Computed values

crystal  symmetry  case  method  remark  result
the gas-phase dissociative ionization e⁻ + InHCl → InH + Cl⁺ + 2 e⁻  -  -  ωB97M-V//ωB97X-D3(BJ)  not checked against measurements  thermodynamic threshold (T = 0 K) 15.70 eV
monoclinic HfO2  P21/c  interstitial Fe, charge +2, spin 2, about Ci symmetry, nucleus: Hf with 7 O at 2.04 to 2.24 Å and 1 Fe at 2.54 Å, 2.54 Å from the atom with the most spin, mean of 2 alike  HSE06 hybrid DFT  hardly checked against measurements for such a metal; the isotropic part lacks core polarization  principal component of A(¹⁷⁷Hf) with the smallest absolute value -3.78 MHz; intermediate-magnitude principal value of the ¹⁷⁷Hf hyperfine tensor -3.87 MHz; ¹⁷⁷Hf HFC principal value Aii (greatest in magnitude) -4.53 MHz